First-principles data

We ran r2SCAN meta-GGA on Cd$_2$SbBr$_2$ (P2$_1$) and found that its formation energy is -0.68 eV atom⁻¹.
We ran r2SCAN+rVV10 on SnGe$_2$S$_6$ (Fdd2) and found that its theoretical density is 3.18 g/cc, its energy above the convex hull of competing phases is 38 meV per atom and its cohesive energy per atom is 3.72 eV atom⁻¹.
We ran the study of doping limits (r2SCAN, against HSE06's band edges) on TiBeCs$_2$S$_4$ (Fddd) and found that its CBM energy minus n-type Fermi-level pinning energy is -0.06 eV.
When CuTi$_6$Hf$_6$C$_4$N$_6$ (Pm) is calculated with r2SCAN meta-GGA, the theoretical density is 9.46 g/cc, the cohesive energy per atom is 6.94 eV atom⁻¹ and the DOS at E$_F$ is 0.247 per eV per atom.
When MgRbSiTe$_3$ (C2/m) is calculated with HSE06 hybrid DFT, the calculated min. direct gap is 2.68 eV and the calculated energy gap including spin-orbit interaction is 2.57 eV.
We ran r2SCAN+rVV10 on In$_{19}$As$_{14}$Te$_7$ (P31m) and found that its theoretical density is 5.60 g/cc, its energy above the convex hull of competing phases is 41 meV per atom, its cohesive energy per atom is 3.11 eV atom⁻¹ and its DOS at E$_F$ is 0.13 per eV per atom.
When MgBe2(PO4)2 (P-3) is calculated with HSE06 hybrid DFT, the calculated min. direct gap is 8.21 eV.
We ran r2SCAN+rVV10 on Zn$_2$CdMgS$_4$ (I$\bar{4}$) and found that its bulk modulus K is 71 GPa.
We ran r2SCAN meta-GGA on Nb$_3$Al$_4$O$_{14}$ (P3) and found that its total magnetic moment per atom is 0.05 μB per atom.
When CdHgSeS (I2$_1$2$_1$2$_1$) is calculated with r2SCAN+rVV10, the bulk modulus K is 58 GPa.
When In$_2$NiLa (Cmcm) is calculated with r2SCAN meta-GGA, the theoretical density is 7.83 g/cc, the energy above the convex hull of competing phases is 10 meV per atom, the cohesive energy per atom is 3.87 eV atom⁻¹ and the DOS at E$_F$ is 0.50 per eV per atom.
When the (11-20) surface of Sc3Rh4Al (R-3m) is calculated with r2SCAN meta-GGA, the electron work function is 4.08 eV.
We ran HSEsol on Y3BiO6 (R-3) and found that its cell volume per atom is 15.1 Å^3/atom.
When TiPb$_3$O$_5$ (P2$_1$) is calculated with G0W0@r2SCAN (with r2SCAN's spin-orbit coupling added), the calculated lowest direct energy gap at the G0W0 level including spin–orbit interaction is 4.07 eV and the calculated E$_g$,dir − E$_g$ (G0W0+SOC) is 0.19 eV.
We ran r2SCAN meta-GGA on D019 Al$_3$Y and found that its cell volume per atom is 19.6 Å^3/atom.
We ran r2SCAN meta-GGA on DyPt₃Si₂ (C2/m, monoclinic) (remark: 4f moments left out) and found that its total magnetic moment per atom is 0.00 μB per atom.